Computed values

A Mg-for-Ti substitution (MgTi) in TiSi$_{2}$ [P3$_{2}$12] (1 in 9) was studied in LDA, where its density of states N(E) averaged over approximately E$_{F}$ ± 0.4 eV equals 0.413 states/eV per atom.